At the HSE12 level, TlO3Cl in R3m shows an average electron effective mass of 0.60 mₑ.

According to DFT-PBEsol, cubic BiRb3S4 in I-43m, no. 217 has an average electron effective mass of 0.84 mₑ.

At the DFT-r2SCAN level, Cd4ZnSTeSe3 in C2 shows an average electron effective mass of 0.10 mₑ.

According to HSE06+D3(BJ), a 2D form of monoclinic AlGaSe3 in C2/m, no. 12 (2 layers) (remark: doubtful) has an average electron effective mass of 1.16 mₑ.

According to DFT-PBEsol, orthorhombic ordered In0.6Ga0.4P in Imm2, no. 44 has an average electron effective mass of 0.07 mₑ.

According to HLE17, monoclinic ordered Hf0.5Zr0.25Ti0.25Se2 in C2/m, no. 12 (remark: doubtful) has an average electron effective mass of 0.68 mₑ.

At the DFT-PBEsol level, monoclinic CuLiK4AsSb in Cm, no. 8 shows an average electron effective mass of 0.22 mₑ.

According to DFT-r2SCAN, RbK5P2 in P3m1 has an average electron effective mass of 0.18 mₑ.

According to GAM, orthorhombic CdCu2SiTe4 in Fmm2, no. 42 has an average electron effective mass of 0.08 mₑ.

At the MS2 level, triclinic GaSO3H in P-1, no. 2 shows an average electron effective mass of 1.05 mₑ.

According to r2SCAN+rVV10+SOC, hexagonal Zn2BeSTe2 in P6_3mc, no. 186 has an average electron effective mass of 0.19 mₑ.

According to HSE06+D3, a sheet of HgHI in P1 (2 layers) has an average electron effective mass of 0.30 mₑ.

At the SOGGA level, CsYCdBr6 in P312 shows an average electron effective mass of 0.63 mₑ.

At the r2SCAN+rVV10 level, GeBi2S4 in R-3m shows an average electron effective mass of 0.24 mₑ.

At the TASK level, tetragonal ordered Sn0.5Si0.5C3 in I-4, no. 82 shows an average electron effective mass of 0.82 mₑ.

At the DFT-r2SCAN level, monoclinic K2NH5 in Cm, no. 8 (remark: doubtful) shows an average electron effective mass of 2.97 mₑ.

At the HSEsol level, MgTl2SiTeSe3 in Cm shows an average electron effective mass of 0.31 mₑ.

According to DFT-PBEsol, monoclinic Al4CdSbAs3Se in Pm, no. 6 has an average electron effective mass of 0.10 mₑ.

At the HISS level, monoclinic Sb3AsSe6 in P2_1/m, no. 11 shows an average electron effective mass of 0.22 mₑ.

At the DFT-r2SCAN level, MgZnAgF5 in Cmc21 shows an average electron effective mass of 0.52 mₑ.

According to AM05, tetragonal BeNa2GeSe4 in I-4, no. 82 (remark: doubtful) has an average electron effective mass of 0.27 mₑ.

According to DFT-r2SCAN, monoclinic ordered MgAl0.5In1.5Te4 in C2, no. 5 has an average electron effective mass of 0.18 mₑ.

According to DFT-PBEsol, orthorhombic InAlY3N5 in Imm2, no. 44 has an average electron effective mass of 0.31 mₑ.

According to PBEsol+D3(BJ), monoclinic TlSrO2Br in P2_1/m, no. 11 has an average electron effective mass of 0.52 mₑ.

According to r2SCAN+rVV10, LiCrSe2 in R-3m has an average electron effective mass of 0.82 mₑ.

At the DFT-PBEsol level, RbHg2InTe4 in I222 shows an average electron effective mass of 0.24 mₑ.

At the DFT-r2SCAN level, Cu2ZnSiTe4 in P1 shows an average electron effective mass of 0.15 mₑ.

At the rVV10 level, trigonal HfAg2Cl6 in P-31m, no. 162 shows an average electron effective mass of 0.68 mₑ.

According to r2SCAN+D4, tetragonal ordered Ga0.5Al0.5Sb in I-42d, no. 122 has an average electron effective mass of 0.16 mₑ.

At the DFT-r2SCAN level, ZnGePAs in Cc (remark: doubtful) shows an average electron effective mass of 0.22 mₑ.

According to DFT-PBEsol, monoclinic Ge6TeSe5 in Cm, no. 8 (remark: doubtful: the gap is so narrow that the bands may be inverted) has an average electron effective mass of 0.13 mₑ.

At the DFT (LDA) level, a 2D form of rhombohedral SnTiHfS6 in R3, no. 146 (1 layer) shows an average electron effective mass of 0.51 mₑ.